Within r²SCAN, BiPd5Se (P4/mmm, #123) is found to have a permittivity at 633 nm (ε1) of -2.7 and a permittivity at 633 nm (ε2) of 22.
Within r²SCAN, YSn2Ge (P4/mmm) is found to have an interband ε2 (3 eV) of 14 and an interband ε2 (5 eV) of 6.4.
Within r2SCAN+U, CrSn2V3P6O24 (P1, #1) is found to have an electrons per atom (filled shells, Cr 3d) of 4.0, a band centre from the valence band top (filled shells, Cr 3d) of -3.24 eV, an electrons per atom (filled shells, Sn 5s) of 1.8, a band centre from the valence band top (filled shells, Sn 5s) of -4.36 eV, an electrons per atom (filled shells, Sn 5p) of 0.9 and a band centre from the valence band top (filled shells, Sn 5p) of -4.56 eV.
Zn4Ag5 (I4/mmm, #139) was studied in r²SCAN, where its mean interband ε2 from 800 to 2500 nm equals 29.
La3PN (P2_1/m, #11) was studied in r2SCAN+rVV10, where its bulk over shear modulus equals 1.90, its longitudinal sound speed equals 3.66 km/s, its transverse sound speed equals 2.04 km/s, its mean sound speed equals 2.27 km/s, its Debye temperature equals 217 K and its minimum lattice thermal conductivity equals 0.44 W/(m K).
Zn4CuCa (Pmma, #51) was studied in r²SCAN, where its volume equals 17 Å³ per atom.
RuTi4Zr (C2/m, #12) was studied in r²SCAN, where its mean interband ε2 from 800 to 2500 nm equals 39.
La2Ru3 (Cmce) was studied in r²SCAN, where its electrons per atom (filled shells, La 5d) equals 2.1, its band centre from the Fermi level (filled shells, La 5d) equals -2.30 eV, its electrons per atom (filled shells, La 4f) equals 0.2, its band centre from the Fermi level (filled shells, La 4f) equals -1.69 eV, its electrons per atom (filled shells, Ru 4d) equals 7.3 and its band centre from the Fermi level (filled shells, Ru 4d) equals -2.45 eV.
Within HSE06, Yb2PtB2O6 (P-1, #2) is found to have a theoretical least direct gap of 1.65 eV.
Al2Y3Si4 (C2/m, #12) was studied in r²SCAN, where its width of hyperbolic range equals 0.00 eV and its mean interband ε2 from 800 to 2500 nm equals 44.
Cs3Na2NpS6 (C2/m) was studied in r2SCAN+rVV10 shifted to the HSE06 gap, where its theoretical onset above band gap equals 0.18 eV, its onset of direct absorption at 10 per μm equals 2.31 eV, its direct absorption at 589 nm equals 0.79 per μm and its efficiency of an ideal solar cell 0.5 μm thick by direct absorption equals 19.9 %.
GaMnTeO6 (C2/c, #15) was studied in r2SCAN+U, where its electron mass (at 18° from [101]) equals 0.56 m_e, its electron mass (at 14° from [10−1]) equals 2.6 m_e and its electron mass (along b) equals 3.2 m_e.
Y3SnTe2 (Immm) was studied in r2SCAN+rVV10 (remark: metallic, and in good metals electrons carry most of the heat), where its bulk over shear modulus equals 1.65, its longitudinal sound speed equals 4.35 km/s, its transverse sound speed equals 2.51 km/s, its mean sound speed equals 2.79 km/s, its Debye temperature equals 269 K and its minimum lattice thermal conductivity equals 0.55 W/(m K).
Sr4SbTe2Br (I4/mmm) was studied in r2SCAN+rVV10, where its mean electron effective mass equals 0.37 electron masses.
NbY3O7 (C222_1, #20) was studied in r2SCAN with spin–orbit coupling, where its valence spin splitting equals 0.00 meV, its conduction spin splitting equals 0.00 meV and its conduction spin splitting coefficient α equals 0.06 eV Å.
Within r²SCAN, Ga3PdRh4 (P4/mmm, #123) is found to have a colour CIELAB (L*) of 79, a colour CIELAB (a*) of 0.00, a colour CIELAB (b*) of 2 and a colour CIELAB (C*) of 2.